wurtzite GaN (space group P63mc), Li on Ga's site next to interstitial H, charge -1, atom: Ga with 4 N at 1.91 to 1.97 Å and 1 Li at 2.66 Å, 2.7 Å from the defect by HSE06 ΔSCF on r2SCAN geometries (remark: such values missed their lab check, which had only other elements) → Ga 2p binding energy shift with respect to the pristine bulk -0.57 eV
substrate-free GeO2 film (tetragonal rutile, P42/mnm) with (110) orientation and 6 layers of cations, 2×1 cell, bare by r2SCAN+rVV10 (remark: not checked against measurements; the k-mesh can miss a band edge) → electron affinity measured from the bulk EC to the mean of the two surface vacuum levels 6.03 eV
isolated TiO2(101) slab of 6 cation layers cleaved from bulk anatase (I41/amd), 2×1 cell, bare, doped with 2 Sm for Ti and 1 O vacancy per 39 Å² cell, dopants in the outermost cation layer by r2SCAN+rVV10 (remark: not checked against measurements) → ⟨ECoN⟩ of Sm 5.2, avg. bond length (Sm) 2.292 Å, mean Bader charge qB of samarium 2.16 e, smallest samarium–samarium spacing 3.57 Å, shortest Sm–vacancy distance d(Sm–V_O) 0.48 Å, average change in bond vectors far from the dopants 0.02 Å
gas-phase dissociative ionization e⁻ + RuH(iPr-amd)(CO)2 → RuH(iPr-amd)(CO)⁺ + CO + 2 e⁻, iPr-amd: N,N'-diisopropylacetamidinato by B2GP-PLYP-D3(BJ)//ωB97X-D3(BJ) (remark: not checked against measurements) → thermochemical threshold at 0 K 9.02 eV